First-principles data

DFT (r2SCAN) gives a Lu–Cu defect pair (Lu_Hf–Cu_i) in monoclinic hafnium oxide (net charge -2 e) a Bader charge of O (one atom 4.1 Å from the defect's centre) of -1.36 e, a Bader charge of O (one atom 5.5 Å from the defect's centre) of -1.30 e, a Bader charge of Hf (one atom 5.6 Å from the defect's centre) of 2.63 e and a Bader charge of Hf (one atom 5.9 Å from the defect's centre) of 2.64 e.